formula  space group  case  functional  remark  result
tetragonal Ta$_2$NbIn  P4/mmm, no. 123  with the lattice vectors of Zr$_2$NbIn  PBEsol  doubtful  average electron speed at the Fermi level 3.369 10⁵ m/s; c-axis Drude plasma frequency 2.466 eV; ρ$_{0λ}$ along c 34.08 10⁻¹⁶ Ω m²
hcp nickel  P6$_3$/mmc, no. 194  -  r²SCAN  doubtful  average electron speed at the Fermi level 2.548 10⁵ m/s
orthorhombic CaGe  Cmcm, no. 63  +1.5% (001) biaxial strain  HSE06  doubtful  average electron speed at the Fermi level 4.074 10⁵ m/s
trigonal RhAuSn$_2$  P$\bar{3}$m1, no. 164  -  LDA  doubtful  average electron speed at the Fermi level 8.504 10⁵ m/s
tetragonal ordered Ba$_{0.5}$Ca$_{0.5}$Au  P4/mmm, no. 123  -  LAK  doubtful  average electron speed at the Fermi level 4.743 10⁵ m/s
tetragonal TiZn$_2$Sb  P4/mmm, no. 123  -  PBEsol  doubtful  average electron speed at the Fermi level 4.445 10⁵ m/s
La2CoSn  R3m  -  BEEF-vdW  -  average electron speed at the Fermi level 2.137 10⁵ m/s
AgIn2  P4/mmm  -  optB88-vdW  doubtful  average electron speed at the Fermi level 10.71 10⁵ m/s
cubic La$_3$Ge  Pm$\bar{3}$m, no. 221  with the lattice vectors of La$_3$Sn  PBEsol  doubtful  average electron speed at the Fermi level 3.336 10⁵ m/s
cubic Nb$_2$CrFe  Fm$\bar{3}$m, no. 225  -  HSE06  doubtful  average electron speed at the Fermi level 5.822 10⁵ m/s
rhombohedral Ba$_2$CoGa  R3m, no. 160  with the lattice vectors of Ba$_2$PtGa  r²SCAN  doubtful  average electron speed at the Fermi level 1.826 10⁵ m/s
Ti2WPt  Fm-3m  -  LDA  -  average electron speed at the Fermi level 3.786 10⁵ m/s
rhombohedral BaIr$_2$Cd  R$\bar{3}$m, no. 166  -  PBEsol  doubtful  average electron speed at the Fermi level 2.990 10⁵ m/s
cubic In$_2$AuAg  Fm$\bar{3}$m, no. 225  with the lattice vectors of Mg$_2$AuAg  HSE06  doubtful  average electron speed at the Fermi level 11.96 10⁵ m/s
tetrataenite (NiFe)  -  +0.5% (110) biaxial strain  vdW-DF2  doubtful  average electron speed at the Fermi level 4.191 10⁵ m/s
tetragonal Zr$_2$NiIn  P4/mmm, no. 123  -  optB86b-vdW  -  average electron speed at the Fermi level 2.920 10⁵ m/s